[GGA-PBEsol] Zn2OsY3 (space group P4/mmm): near-Fermi-level density of states (DOS, window half-width ≈ 0.2 eV) = 0.816 states/eV per atom, arithmetic mean of the Voigt and Reuss shear moduli = 39.33 GPa, Young's modulus (Voigt–Reuss–Hill average) = 102.0 GPa, stiffness matrix element C11 = 135.8 GPa, stiffness matrix element C12 = 67.01 GPa, stiffness matrix element C13 = 63.87 GPa
[BLYP] IrTi2Si2 (space group P4/mbm): near-Fermi-level density of states (DOS, window half-width ≈ 0.2 eV) = 0.568 states/eV per atom
[LDA] Al2VTa (space group P4/mmm): near-Fermi-level density of states (DOS, window half-width ≈ 0.2 eV) = 0.565 states/eV per atom, average electron speed at the Fermi level = 3.359 10⁵ m/s
[GGA-PBEsol] AlNiP (space group F-43m): near-Fermi-level density of states (DOS, window half-width ≈ 0.2 eV) = 0.184 states/eV per atom, average electron speed at the Fermi level = 4.873 10⁵ m/s, arithmetic mean of the Voigt and Reuss shear moduli = 50.27 GPa, Young's modulus (Voigt–Reuss–Hill average) = 135.5 GPa, stiffness matrix element C11 = 183.7 GPa, stiffness matrix element C12 = 130.3 GPa
[AM05] SnIrCa (space group P4/nmm): near-Fermi-level density of states (DOS, window half-width ≈ 0.2 eV) = 0.483 states/eV per atom
[LDA] Ta4NbTi (space group F-43m), on the lattice of TiNbCr4: near-Fermi-level density of states (DOS, window half-width ≈ 0.2 eV) = 0.786 states/eV per atom
[r2SCAN+rVV10] SnAu2Zn (space group Fm-3m), on the lattice of MgAu2Sn: near-Fermi-level density of states (DOS, window half-width ≈ 0.2 eV) = 0.375 states/eV per atom, average electron speed at the Fermi level = 12.03 10⁵ m/s
[r2SCAN+D3(BJ)] PdTaTe3S (space group Cm), on the lattice of PtPdTe3S: near-Fermi-level density of states (DOS, window half-width ≈ 0.2 eV) = 0.563 states/eV per atom
[HSE12s] NiPdGe (space group P4/nmm), -1.5% biaxial strain in the (110) plane: near-Fermi-level density of states (DOS, window half-width ≈ 0.2 eV) = 0.127 states/eV per atom, E_strain = 6.673 meV/atom, avg. in-plane stress (+ = tension) = -5.564 GPa
[HSE] WO2 (space group Fm-3m), +0.5% biaxial strain in the (001) plane: near-Fermi-level density of states (DOS, window half-width ≈ 0.2 eV) = 0.578 states/eV per atom, average electron speed at the Fermi level = 2.125 10⁵ m/s, E_strain = -31.60 meV/atom, avg. in-plane stress (+ = tension) = -12.03 GPa
[SCAN] Sc2SbS (space group R-3m): near-Fermi-level density of states (DOS, window half-width ≈ 0.2 eV) = 0.458 states/eV per atom, average electron speed at the Fermi level = 4.807 10⁵ m/s
[r²SCAN] Pt3Ru2 (space group R-3m): near-Fermi-level density of states (DOS, window half-width ≈ 0.2 eV) = 0.994 states/eV per atom